DFT results

Q: What does DFT (r2SCAN) give for a Si dangling bond (backed by two Si and one O) with added O near the interface of HfO2/SiO2 on Si(001) (d = 0.6 Å into Si, interface 1: upper Si(001)/SiO$_{2}$) (remark: one site in one model; shallow levels aren't counted; a lower structure may be missing; the passivant also bonds to other atoms; the defect moves or rebonds away from this site)?
A: The most stable defect charge state with the Fermi energy at the top of the silicon valence band is 1 e and the stable defect charge at the n-type limit of the Si gap (E$_{F}$ = E$_{CBM}$) is -1 e.

Task: estimate the HISS result for N on O's site near the interface of SiO2 on Si(001) (site with 2 bonded Si neighbours, 0.3 Å into Si from interface 2) (remark: one site in one model; shallow levels aren't counted; includes a wider rearrangement of the stack; its depth differs with its charge).
Answer: most stable defect charge state with the Fermi energy at the top of the silicon valence band 1 e and stable defect charge at the n-type limit of the Si gap (E$_{F}$ = E$_{CBM}$) -1 e

Task: estimate the TASK result for near-interfacial nitrogen vacancy in the Si$_{3}$N$_{4}$/Si(001) system (distance from interface 1 into the amorphous Si$_{3}$N$_{4}$: 3.7 Å) (remark: one site in one model; shallow levels aren't counted).
Answer: most stable defect charge state with the Fermi energy at the top of the silicon valence band 1 e and stable defect charge at the n-type limit of the Si gap (E$_{F}$ = E$_{CBM}$) -1 e

Q: What does HISS give for a Si vacancy with added 3 H near the interface of Si4O5N2 on Si(001) (3.4 Å into the Si from interface 1) (remark: one site in one model; shallow levels aren't counted)?
A: The most stable defect charge state with the Fermi energy at the top of the silicon valence band is 1 e and the stable defect charge at the n-type limit of the Si gap (E$_{F}$ = E$_{CBM}$) is -1 e.